HISS run on near-interfacial O_i defect in an a-ZrO2/a-Al2O3 stack, 5.3 Å from interface 1 in a-ZrO2, bonded to 3 Zr for q = +2 and to 3 Zr for q = -2 (remark: one site in one model; a metastable level in HSE06; not converged with the cell's size; its depth differs with its charge; the same calculation in HSE06 missed its lab check) finished: defect level (-1/-2) above E_V of a-ZrO2 = 1.93 eV